Simulation summary

With LAK on r²SCAN geometries, we obtain for an O atom (bonded to 2 In and 1 Ga; 3.82 Å from the defect) at interstitial H (charge +1; as a hydroxyl; nearest metals In at 2.5 Å, In at 2.5 Å, Zn at 2.6 Å, In at 2.7 Å and In at 2.7 Å) in low-density a-InGaZnO<sub>4</sub> (ρ = 4.75 g/cm³) (remark: such values missed their lab check; a learned potential made the glass) an electric quadrupole coupling constant C_Q of the O-17 nucleus of 4.24 MHz.